[r2SCAN-D4//ωB97X-D3(BJ)] reaction of Hf(CH3O)Cl3 with CH3OH to form Hf(CH3O)2Cl2 and HCl in the gas phase (remark: the same calculation in ωB97M-V missed its lab check on transition metals' reaction enthalpies): ΔH_rxn at 298 K = 11.2 kJ mol⁻¹
[PBE0-D3(BJ)//ωB97X-D3(BJ)] gas-phase ligand exchange Co(Me-amd)2 + SiH2Cl2 → Co(Me-amd)Cl + SiH2ClN(C(CH3)(NCH3))(CH3), Me-amd: N,N'-dimethylacetamidinate (remark: not checked against measurements): ΔH_rxn at 298 K = -27.1 kJ mol⁻¹
[ωB97M-V//ωB97X-D3(BJ)] gas-phase oxidative addition Rh(C2H4)Cp + GeH4 → RhH(C2H4)(GeH3)Cp (remark: this method missed its lab check on transition metals' reaction enthalpies): ΔH_rxn at 298 K = -161.3 kJ mol⁻¹, Gibbs free energy of reaction at 100 °C and 1 bar = -106.2 kJ mol⁻¹, Gibbs free energy of reaction at 200 °C and 1 bar = -91.2 kJ mol⁻¹, Gibbs free energy of reaction at 300 °C and 1 bar = -76.3 kJ mol⁻¹, Gibbs free energy of reaction at 400 °C and 1 bar = -61.5 kJ mol⁻¹
[PW6B95-D3(BJ)//ωB97X-D3(BJ)] gas-phase protolysis Cu(P(CH3)3)(acac) + HCOOH → Cu(P(CH3)3)(HCOO) + Hacac, Hacac: acetylacetone (enol), acac: acetylacetonate (remark: the same calculation in ωB97M-V missed its lab check on transition metals' reaction enthalpies): ΔH_rxn at 298 K = 5.6 kJ mol⁻¹